DFT results

Q: What does HSE06-D3(BJ)//r2SCAN+rVV10 give for the reaction O-H* + MoO2Cl2 → O-MoO2Cl* + HCl at a full inhibitor layer of butyltrihydroxysilane (bound by Si(nBu)(OH)3 + OH* → SiC4H11O3* + H2O; 3.6 per nm²), less one molecule per cell, on amorphous Al2O3 with 7.2 OH per nm² (1.11 nm² cell) (remark: not checked against measurements; one patch of a glass that a learned potential made; the separated products may be too high; the slab has a lower form)?
A: The reaction energy (from the separated reactants to the separated products) is -0.46 eV.

Q: What does HSE06 ΔSCF on r2SCAN+rVV10 geometries give for a Si atom (in ClH2OSi; bonded to H, O and Cl, and to O of the surface) of the adsorbed product of the step O-SiHCl2* + H2O → O-SiHCl(OH)* + HCl (earlier: SiHCl3 binds at O-H and loses Cl as HCl) on α-cristobalite SiO2(101) with 4.9 single silanols per nm² (coverage 0.61 per nm²) (remark: its lab check passed, but had no case like this; the product may have lower forms)?
A: The core-level Si 2p3/2 binding energy (from the vacuum level of the adsorbate-free surface, calibrated to one measured line) is 108.55 eV and the core-level Si 2p3/2 binding-energy shift (relative to the substrate's own line) is -0.14 eV.